- RhO$_2$(ads) → RhO(ads) + O(ads) on the Rh(100) surface: rev-vdW-DF2 rhodium-oxygen distance in the activated complex (bond being broken) 3.11 Å, imaginary frequency of the transition state (magnitude, rigid slab) 67 cm⁻¹, q$_{ads}$(TS), net Bader charge -1.20 e, zero-point energy correction to the forward activation energy -0.03 eV